DFT results

WHfNbO6 (P1) was studied in hybrid DFT (HSE06) (remark: doubtful), where its electronic DOS in a window of about ±0.2 eV centered on the Fermi energy equals 0.158 states/eV per atom.

Within DFT (r2SCAN), Co4ZrTaSi4 (Cmmm) ((001) in-plane biaxial strain of +1.6%, no out-of-plane cell relaxation) is found to have an electronic DOS in a window of about ±0.2 eV centered on the Fermi energy of 0.425 states/eV per atom, a strain energy of 10.49 meV atom⁻¹ and a mean in-plane normal stress in the tension-positive convention of 7.860 GPa.

Within HSE12, NbRhCu4 (F-43m) (at 3 GPa) is found to have an electronic DOS in a window of about ±0.2 eV centered on the Fermi energy of 0.098 states/eV per atom.

PdAlSn (F-43m) was studied in hybrid DFT (HSE06), where its electronic DOS in a window of about ±0.2 eV centered on the Fermi energy equals 0.273 states/eV per atom, its ⟨vF⟩ equals 12.26 10⁵ m/s, its polycrystalline shear modulus in the Voigt-Reuss-Hill approximation equals 33.36 GPa, its Hill Young's modulus EH equals 90.70 GPa, its elastic tensor component C11 equals 144.4 GPa and its elastic tensor component C12 equals 89.01 GPa.

Within hybrid DFT (HSE06), V2NbSi2 (P4/mbm) is found to have an electronic DOS in a window of about ±0.2 eV centered on the Fermi energy of 0.505 states/eV per atom.

Within rVV10, Ti2Ag2Cu2InAl (P-4m2) is found to have an electronic DOS in a window of about ±0.2 eV centered on the Fermi energy of 0.555 states/eV per atom.

V2CoC (R3m) (on the lattice of V2IrC) was studied in MS2 (remark: doubtful), where its electronic DOS in a window of about ±0.2 eV centered on the Fermi energy equals 0.694 states/eV per atom, its ⟨vF⟩ equals 1.657 10⁵ m/s, its electron spin polarization in an energy window around EF equals 1.87 % and its largest on-site spin moment equals 1.668 Bohr magnetons.

Within hybrid DFT (HSE06), Ba5In (P4/mmm) (+1.2% (100) biaxial strain) is found to have an electronic DOS in a window of about ±0.2 eV centered on the Fermi energy of 1.178 states/eV per atom, a strain energy of 1.257 meV atom⁻¹ and a mean in-plane normal stress in the tension-positive convention of 0.301 GPa.